Simulation summary

crystal  symmetry  method  result
Sr3S2I2  C2/m  r²SCAN+rVV10  electron mass parallel to the b-axis 0.36 m0; me* at 16° from a 0.50 m0; me* (16° from c*) 2.2 m0
RaMn2O(PO4)2  C2  r²SCAN+U  effective electron mass in the a direction 14 m0; electron mass parallel to the b-axis 16 m0